1. Y2AgP2O in C2/m: DFT-HSE06 computed minimum vertical band gap 0.424 eV, hole effective mass (harmonic mean over directions) 0.380 m0
2. diantimony trisulfide (Sb₂S₃) in #164: HSE06+D3 computed minimum vertical band gap 0.972 eV; vs experimental value: Sb2S3 (Pnma): smallest direct gap 1.72 eV (single crystal, direct, optical absorption)
3. Pb₄SSe₂Te in #160, (112̄0) in-plane biaxial strain of +3%, no out-of-plane cell relaxation: DFT-r2SCAN computed minimum vertical band gap 1.075 eV
4. NaAg₄Br₅ in #139, (001) in-plane biaxial strain of +1.6%, no out-of-plane cell relaxation: optB88-vdW computed minimum vertical band gap 2.105 eV
5. Ga₃GeCN₃ in #6, in the Ga₃SiCN₃ lattice: AM05 computed minimum vertical band gap 2.379 eV
6. TiP₂O₆F₂ in #164, (0001) plane strained biaxially by -1.5%: HSE06+D3 computed minimum vertical band gap 4.233 eV, energy relative to the unstrained structure 5.215 meV atom⁻¹, average in-plane normal stress (+ tensile, − compressive) -4.030 GPa
7. TeO3 in R-3c, +1.6% uniaxial strain along [0001]: DD-PBE0 computed minimum vertical band gap 3.062 eV
8. Cd3Mg2SeTe4 in I-4m2, at 1 GPa: DFT-r2SCAN computed minimum vertical band gap 1.652 eV